PBEsol run on SrGeV2O8 in C2/m, monoclinic finished: calculated smallest direct gap = 3.317 eV
HSE06 run on CaCuBi (010) surface in Pnma, orthorhombic, 11.5 Å film finished: calculated smallest direct gap = 0.314 eV
HSE06 run on In5PAs4 in Imm2 finished: calculated smallest direct gap = 0.579 eV
HSE06 run on aluminium telluride (010) surface in Cc, monoclinic, 19.0 Å film finished: calculated smallest direct gap = 2.045 eV; vs experiment: bulk Al2Te3 (wurtzite, P63mc): optical gap = 2.2 eV (300 K)